First-principles data

## excess hydrogen atom in a-Ta4N, one structural model, bottleneck (highest saddle) of the easiest percolating pathway, distances to Ta: 1.89, 1.90, 1.92 Å
r²SCAN results
remark: a learned potential made the glass
Bader charge Q_B of hydrogen: -0.62 e
approximate partial atomic volume of hydrogen: 3.2 Å³
largest shift in a host atom's position (one tantalum atom): 0.16 angstrom

## clean Pt(111) single-crystal surface, ordered monolayer of the carboxylic acid C3H6O2 (R-COOH → RCOO* + ½ H2, R = ethyl)
r2SCAN+rVV10 on rev-vdW-DF2 geometries results
remark: this kind of calculation missed its lab check
most favourable monolayer density in terms of energy per molecule (of 3.75, 4.28 and 5): 5.00 molecules/nm²

## elementary step HCOOH(ad) → HCOO(ad) + H(ad) on acac-modified Ir(211) (ligand density 1.6 nm⁻²), 1.82 nm² cell, acac: acetylacetonate
harmonic transition-state theory on RPBE//rev-vdW-DF2 results
remark: the layer rearranges into a lower form than its reference; the layer has a lower arrangement that the search missed; counts from the reactant's rearranged layer; the top may be too high, as its layer is in a higher form than the reactant's; the search may have missed a lower arrangement of the layer
log10 k_fwd (s⁻¹) at 200 °C: 12.2
log10 k_fwd (s⁻¹) at 300 °C: 12.3
log10 k_fwd (s⁻¹) at 400 °C: 12.4
log10 k_b (s⁻¹ per site, unit coverages) at 300 °C: 1.5

## amorphous Al2SiO5, reaction Si-O + HCl → Si-Cl + H-O of one molecule with one Si-O bond, at one 1.63 Å bond picked as typical, with the attacked Si bonded to 4 O, and the leaving O to 2 Si at an angle of 137° to the bond
rev-vdW-DF2 on r2SCAN+rVV10 geometries results
remark: barely checked against measurements; a learned potential made the glass; other bonds change too; probably about 0.2 eV too low, to judge by coupled cluster on molecules; the search is unsure in glasses with a metal
barrier to reaction from the molecule's energetically most favourable state beside the bond: 1.38 eV

## a single Zn adatom on bare NiAl(110)
rev-vdW-DF2 results
remark: the same calculation in r2SCAN+rVV10 missed its lab check on barriers
hopping diffusion barrier E_hop along the lowest-barrier direction: 0.263 eV
surface migration energy by the hopping mechanism, second easiest direction: 0.439 eV

## fluorinated bixbyite Y2O3(111) (F: 9.3 nm⁻²), etch step *YF2 + HF(g) → *YF2-F + H (on 1 O) (HF splitting its H-F bond), before the step the site Y has bonds of 2.20, 2.22, 2.28 and 2.33 (to O) and 2.29 and 2.38 Å (to F), 1.94 nm² slab cell
r2SCAN+rVV10 results
remark: the surface has many forms, and lower ones may exist
product Y-F bond length (new bond): 2.09 angstrom

## gaseous ZnClI, name: chloroiodozinc
binary-encounter-Bethe (BEB) theory on Hartree-Fock orbitals with an ωB97M-V threshold results
remark: this method missed its lab check
peak value of the total electron ionisation cross-section Q_ion: 10.8 Å²

## O vacancy with added F near the amorphous La2O3/amorphous SiO2 interface, z = 3.1 Å into amorphous La2O3, with z = 0 at interface 1
HSE results
remark: one site in one model; the glass itself may hold the carrier; this method missed its lab check
+1/0 CTL referenced to the VBM of amorphous La2O3: 4.14 eV

## one adsorbed bismuth atom at a step with a triangular microfacet (B type) on the (0001) surface of ruthenium
transition-state theory on PBEsol results
remark: the same calculation in r2SCAN+rVV10 missed its lab check on barriers
rate constant k(25 °C) per path for descent of the step by hopping: 3.7 s⁻¹
rate constant k(100 °C) per path for descent of the step by hopping: 740 s⁻¹
rate constant k(250 °C) per path for descent of the step by hopping: 310000 s⁻¹
rate constant k(400 °C) per path for descent of the step by hopping: 8.8e+06 s⁻¹

## decomposition of SiH2Cl2* into SiHCl2* and H* over Si-terminated C54 TiSi2(111) with C6H6 preadsorbed at 1.7 × 10¹⁴ cm⁻², in-plane cell area 1.82 nm²
RPBE//rev-vdW-DF2 results
reverse activation energy relative to the separately adsorbed products: 0.57 eV
transition-state energy relative to the gas-phase reactant: 0.28 eV

## amorphous phase of In-Ga-Zn-O with 2:1:2 cation stoichiometry, Zn atom (bonded to 4 O; 3.43 Å from the defect) at an O vacancy (charge 0; the missing O was bonded to 1 In, 1 Ga and 1 Zn; nearest metals Ga at 1.6 Å, In at 1.6 Å, Zn at 2.0 Å, In at 3.3 Å and Zn at 3.4 Å)
r²SCAN results
remark: not checked against measurements; a learned potential made the glass; with the core hole its sign may differ
initial-state Zn 1s core-level binding energy shift relative to the Zn average in the defect-free film: 0.21 eV
defect-induced initial-state shift in the Zn 1s binding energy of the same atom: 0.00 eV

## OH-containing Ge_3≡Ge dangling-bond site near the HfO2/Ge(001) interface, bottom interface Ge(001)/HfO2, no. 2, 0.6 Å on the Ge side
HSE results
remark: one site in one model; the passivant also bonds to other atoms
M_tot (spin) for charge state -1: 1 μB
largest Hirshfeld-projected spin on any one atom, an Ge atom, charge state -1: 0.26 μB

## first reaction intermediate formed when HF breaks the Si-O bond of SiF3-OSiH3 (a model cluster for SiO2) in water, 4 further explicit waters, etchant at 1 mol/L, associative path; at this point: adduct
ωB97M-V/SMD//B3LYP-D4 results
Si-O Wiberg bond order (bond to the leaving group): 0.67
IAO charge on the central Si atom: 2.05 e
IAO charge on the leaving O: -1.01 e

## amorphous phase of In-Ga-Zn-O with 1:4:1 cation stoichiometry, In atom (bonded to 6 O at 2.12 to 2.42 Å), non-defective cell, melt-quench realization 3
HSE06 on r2SCAN geometries results
remark: such values missed their lab check, which had only other elements; a learned potential made the glass
¹¹⁵In C_Q: -110 MHz

## 2×1-reconstructed Si(001), otherwise H-terminated, reaction SiF4(g) → SiF3* + F* (dissociative adsorption) at neighbouring atoms of two dimers in one row (bare Si and bare Si), A = 2.36 nm² per surface cell
transition-state theory on HSE06-D3(BJ)//r2SCAN+rVV10 results
remark: r2SCAN+rVV10 missed its lab check on barriers
log₁₀ of the first-order rate constant for reaction from the adsorbed state, in s⁻¹, at 800 °C: 9.7

## Si–O bond cleavage in the silicon oxynitride cluster model Si(OH)3-OSi(NH2)3 by HF together with H3O⁺ in aqueous solution, 3 extra explicit H2O, [preassociated etchant] = 1 M, associative mechanism
r2SCAN-D4/SMD//B3LYP-D4 results
remark: this method missed its lab check
Gibbs free energy of the reactant complex relative to the separated reactants at 25 °C: -39.7 kJ mol⁻¹
free energy of the Si–F bond-forming transition state TS1 relative to the isolated reactants at 25 °C: -4.9 kJ mol⁻¹
free energy of the adduct intermediate relative to the isolated reactants at 25 °C: -35.3 kJ mol⁻¹
Gibbs free energy ΔG at 25 °C of the second transition state, in which the Si–O bond breaks and H is transferred, referenced to infinitely separated reactants: -14.5 kJ mol⁻¹
relative Gibbs energy of the post-reaction complex (25 °C, separated reactants as zero): -47.3 kJ mol⁻¹

## a (110) superlattice of perovskite SrTiO3 and SrSnO3, 1 and 1 cation planes in turn, stress-free, space group P21, pseudocubic axes a ≤ b, single domain at 0 K and fixed strain
LDA results
remark: the same calculation in r2SCAN+rVV10 missed its lab check; omits the quantum motion that keeps real SrTiO3 non-polar
mean out-of-plane relative permittivity over a field sweep of ±1 MV cm⁻¹: 31.1
out-of-plane ΔP at E = 1 MV/cm: 2.67 μC cm⁻²
energy storage density at 1 MV/cm perpendicular to the layers: 1.34 J/cm³

## amorphous phase of In-Ga-Zn-O with 10:1:1 cation stoichiometry, In atom (bonded to 5 O; 3.48 Å from the defect) at an O vacancy holding one H (charge -1; as H on metal; the missing O was bonded to 4 In; nearest metals In at 1.7 Å, In at 1.9 Å, In at 2.6 Å, In at 2.6 Å and In at 4.0 Å)
HSE06 on r2SCAN geometries results
remark: such values missed their lab check, which had only other elements; a learned potential made the glass; it may ionize in a larger cell; metals trap two of the electrons, and in HSE06 such forms are almost never as stable as charge +1
¹¹⁵In C_Q: 148 MHz

## O vacancy in amorphous In–Ga–Zn–O with a cation ratio In:Ga:Zn of 3:1:2, averaged over sites
HISS results
remark: a learned potential made the glass; not checked against measurements; leaves out sites that trap nothing, so probably too deep for the whole film; some of its traps are shallow in r2SCAN, and may ionise in a larger cell
transition level ε(2+/0) measured down from the CBM: -0.03 eV

## TaN(001)/monoclinic HfO2(001)/TaN(001), C on O's site (2.2 Å into the monoclinic HfO2(001) from the electrode's outer plane; nearest its centre are C at 0.0 Å, Ta at 1.9 Å and Hf at 2.2 Å) in a stack
PBEsol on r2SCAN geometries results
remark: atoms' shifts narrowly missed their lab check; one small model of the interface; the stack has a lower, rebuilt form
initial-state Hf 4f XPS shift produced by the defect at a single atomic site 3.5 Å from its center: -0.15 eV
initial-state O 1s XPS shift produced by the defect at a single atomic site 3.6 Å from its center: 0.02 eV
initial-state O 1s XPS shift produced by the defect at a single atomic site 3.7 Å from its center: -0.13 eV

## interstitial hydrogen in amorphous indium tungsten zinc oxide (In:W:Zn = 3:1:2), q = +1, hydroxyl, d(O–Zn) = 2.04 Å, d(O–W) = 2.31 Å, d(O–In) = 2.42 Å, d(H···O) = 1.74 Å to the next O
r²SCAN results
remark: a learned potential made the glass; this method's wavenumbers just missed their lab check
harmonic O–H stretch wavenumber: 3470 cm^-1
interatomic distance of the O–H bond: 0.975 angstrom
QTAIM charge of H: 0.57 e

## uncovered (110) face of molybdenum, band of the bend of CH bonded to two C and Co (the 2nd highest in wavenumber of 6 such; one mode per cell) at the reacting site after the step CoCp(CO)2 → Co(C5H5)(CO)* + CO*, in-plane cell area of 1.1 nm²
r2SCAN+rVV10 results
remark: such values missed their lab check in r2SCAN+rVV10; the product may have lower forms
harmonic frequency: 1264 cm^-1
harmonic wavenumber with deuterium substituted for hydrogen: 993 cm^-1

## alpha-Al2O3 in R-3c, La on the Al site complexed with Zr on the Al site, charge +2, spin 1/2, about C1 symmetry, nucleus: La with 11 O at 2.13 to 3.07 Å, part of the defect, 4.13 Å from the atom with the most spin
PBEsol on HSE06 geometries results
spin density integrated over the atom's Voronoi cell: 0.041 electrons

## periodic (111) heterostructure of alternating CaTiO3 and CaHfO3 perovskite layers, alternating slabs of 3 and 1 cation planes, no applied stress, P21/c, pseudocubic basis (a ≤ b ≤ c)
PBEsol on r2SCAN+rVV10 geometries results
remark: this method missed its lab check
optical dielectric constant along the a axis: 5.73
electronic dielectric constant ε_∞ along b: 5.74
ε_∞ along c: 5.74

## B_Zr substitutional defect in amorphous Ru50Zr50, averaged over sites
PBEsol on r2SCAN geometries results
remark: not checked against measurements; a learned potential made the glass; only 1 site gave a value
substitutional energy with respect to bulk boron and bulk zirconium: 1.85 eV

## α-cristobalite SiO2(101) with a single-silanol density of 4.9 nm⁻², band of the Hf-O stretch of OH bonded to Hf (the highest in wavenumber of 3 such; one mode per cell) at the reacting site after the step O-HfCl(OH)2* + H2O → O-Hf(OH)3* + HCl (earlier: HfCl4 binds at O-H and loses Cl as HCl, then H2O replaces the grafted group's Cl with OH, releasing HCl (twice)), in-plane cell area of 1.6 nm²
r2SCAN+rVV10 results
remark: not checked against measurements; the product may have lower forms; less sure, as it couples to atoms that were held
IR intensity per cell from the dynamic dipole normal to the surface: 98 km/mol

## the gas-phase ligand exchange Ti(CH3CH(CH3)O)4 + Al(CH3)3 → Ti(CH3CH(CH3)O)3(CH3) + Al(CH3CH(CH3)O)(CH3)2
collision-limit rate theory on ωB97M-V//ωB97X-D3(BJ) results
remark: not checked against measurements; no saddle was found, and the real rate may be far lower; the pair may be trapped as a complex
common logarithm of an upper bound on the second-order rate coefficient in cm³ molecule⁻¹ s⁻¹ at 100 °C in the infinite-pressure limit: -9.8
common logarithm of an upper bound on the second-order rate coefficient in cm³ molecule⁻¹ s⁻¹ at 200 °C in the infinite-pressure limit: -9.7
common logarithm of an upper bound on the second-order rate coefficient in cm³ molecule⁻¹ s⁻¹ at 300 °C in the infinite-pressure limit: -9.6
common logarithm of an upper bound on the second-order rate coefficient in cm³ molecule⁻¹ s⁻¹ at 400 °C in the infinite-pressure limit: -9.5

## the reaction Al(C2H5)3Cl* + RuCl(CO)3* → Al(C2H5)2Cl* + Ru(C2H5)Cl(CO)3* on Al/Ru-terminated RuAl(110)
rev-vdW-DF2 results
remark: this method puts whole depositions too far uphill; a bond is so stretched that an adsorbate may be little more than its pieces; a ligand is bound by another atom than usual
reaction energy at infinite separation of the adsorbed species: -1.08 eV

## a-InGaO (In:Ga = 2:1), O atom (neighbours In at 2.05 Å (which has 6 O), In at 2.08 Å (6 O), In at 2.15 Å (6 O)), quenched structure 6, no defects, broadening of 1 eV, energy axis shifted so the ZnO peak matches experiment
r2SCAN with a full core hole results
remark: not checked against measurements; a learned potential made the glass
X-ray absorption cross-section σ at O K-edge peak 1 of 3: 1.02 Mb
absolute height of the 2nd of 3 peaks in the oxygen K-edge absorption spectrum: 0.75 Mb
peak absorption cross section σ_peak at the oxygen K edge (3rd peak out of 3): 0.78 Mb

## β-Si3N4(0001) with 6.0 NH2 and 6.0 NH per nm², etch step (*N)2(*NH)SiF + HF(g) + H2O(g) → (*N)(*NH)SiF2 + *NH + H2O(g) (HF breaking the Si-N back bond (to *N), with H2O as the proton's relay), 1.50 nm² cell
r2SCAN+rVV10 results
remark: not checked against measurements
co-adsorption energy of both molecules before reaction (negative if bound): -1.44 eV
net reaction energy including product desorption, relative to the separated reactants: 0.02 eV
reaction energy ΔE = E(separated products) − E(separated reactants), best site found: -0.34 eV
energy of reaction from the isolated reactants to the adsorbed products, without desorption: -0.47 eV

## gas-phase dissociative electron attachment e⁻ + MgCpCl → MgCl + Cp⁻
PBE0-D3(BJ)//ωB97X-D3(BJ) results
remark: not checked against measurements
thermodynamic energy threshold E_thr at 0 K: 1.74 eV

## H2O on EtCp-precovered Rh(211) (1.7 EtCp/nm²), in-plane cell area 1.78 nm²
rev-vdW-DF2 results
remark: this method missed its lab check on clean surfaces
E_ad (negative = bound): -0.60 eV